Formula; System; Functional; Remark; Thermodynamic threshold (T = 0 K) [eV]
gas-phase dissociative ionization e⁻ + HfPh(OMe)3 → HfPh(OMe)2⁺ (rearranged) + OCH3 + 2 e⁻; -; PBE0-D3(BJ)//ωB97X-D3(BJ); not checked against measurements; 10.76
gas-phase electron-impact dissociative ionization TaO2Cl + e⁻ → O⁺ + TaOCl + 2e⁻; -; r2SCAN-D4//ωB97X-D3(BJ); "not checked against measurements; a ground state's spin is unsure; lacks the spin-orbit correction"; 20.77
gas-phase dissociative electron attachment e⁻ + GaMe(AsH3) → Ga(AsH3) + CH3⁻; -; ωB97M-V//ωB97X-D3(BJ); not checked against measurements; 2.61
loss of a neutral In atom on electron ionization of gaseous In(CF3) to leave CF3⁺ and 2 free electrons; -; CCSD(T)//ωB97X-D3(BJ); not checked against measurements; 11.51
dissociative ionization of gaseous HNiPr2 to CH3CHNHCH(CH3)2⁺ + CH3 + 2e⁻ by electron impact; parent molecule: diisopropylamine; ωB97M-V//ωB97X-D3(BJ); -; 8.50
gas-phase dissociative electron attachment e⁻ + AlMe2Cl → AlMe2⁻ + Cl; -; ωB97M-V//ωB97X-D3(BJ); not checked against measurements; 4.44
dissociative attachment process e + CHF2Br → H + CF2Br⁻ in the gas phase; -; r2SCAN-D4//ωB97X-D3(BJ); not checked against measurements; 1.90
gas-phase reaction e + NiCl2(AsH3) → AsH3⁺ + NiCl2 + 2e; -; CCSD(T)//ωB97X-D3(BJ); not checked against measurements; 10.33
dipolar dissociation (DD) channel e⁻ + WOF2 → O⁻ + [WF2]⁺ + e⁻ (gas phase); -; CCSD(T)//ωB97X-D3(BJ); not checked against measurements; 14.67
the gas-phase dissociative ionization e⁻ + TeCl(SH) → TeCl + SH⁺ + 2 e⁻; -; B2GP-PLYP-D3(BJ)//ωB97X-D3(BJ); not checked against measurements; 12.47
gas-phase dissociative ionization e⁻ + GaCl2(Me-amd) → GaCl(Me-amd) + Cl⁺ + 2 e⁻; Me-amd: N,N'-dimethylacetamidinato; r2SCAN-D4//ωB97X-D3(BJ); not checked against measurements; 17.47
dipolar dissociation (DD) channel e⁻ + WOI2 → O⁻ + [WI2]⁺ + e⁻ (gas phase); -; B2GP-PLYP-D3(BJ)//ωB97X-D3(BJ); not checked against measurements; 14.06